First-principles data

Within r2SCAN+rVV10, CsSbH2Cl8 (P-1) is found to have a 5p orbital population per Cs atom (occupied states) of 6.0, a centre of gravity of the occupied Cs 5p states with respect to the top of the valence band of -5.73 eV, a 5s orbital population per Sb atom (occupied states) of 1.3, a centre of gravity of the occupied Sb 5s states with respect to the top of the valence band of -10.03 eV, a 5p orbital population per Sb atom (occupied states) of 2.2 and a 1s orbital population per H atom (occupied states) of 0.4.